Calculated properties

Compound & Symmetry & System & Functional & Result \\
\hline
orthorhombic Mo-Ir-Al compound MoIrAl & No. 74 & - & r2SCAN meta-GGA & density of states N(E) averaged over approximately EF ± 0.2 eV 0.674 states/eV per atom \\
MnPdTe2 & R3m & sheet, 3 layers & DFT-LDA & density of states N(E) averaged over approximately EF ± 0.2 eV 0.474 states/eV per atom; spin polarization P close to the Fermi level 31.55 %; largest local spin magnetic moment μ_spin 3.492 Bohr magnetons \\